DFT results

Within HSE, Ag$_3$Pt$_5$ in Amm2, no. 38 (in the unit cell of Ag$_3$Au$_5$) is found to have a calculated bandgap energy of 0.00 eV. KMg$_4$Sb$_3$ in R$\bar{3}$m, no. 166 (+3% biaxial strain in (0001), no Poisson relaxation) was studied in DD-r2SCANH, where its calculated bandgap energy equals 1.48 eV.